Computed values

compound	symmetry	case	theory	energy of the cheapest swap of two unlike atoms [eV]
B27 titanium monosilicide	-	elements: metals	r2SCAN	4.79
Na5SiP3	#14	-	r2SCAN	2.30